Computed values

AlB5N6 [P-62m], +3% uniaxial strain along [1-100] by DFT (LDA) -> electron effective mass 0.94 electron masses